## Na2NiVF7 in Imma
r2SCAN+U results
mean Bader basin volume (Na): 9.0 Å³
mean Bader basin volume (Ni): 8.6 Å³
mean Bader basin volume (V): 7.8 Å³
mean Bader basin volume (F): 14.8 Å³

## Ca₃Ni₈Sc in R3m
DFT (r2SCAN) results
field gradient Vzz (Sc): -0.04 ×10²¹ V/m²
field gradient's asymmetry (Sc): 0.00
quadrupole coupling size (Sc): 0.236 MHz
highest NQR line (Sc): 0.050 MHz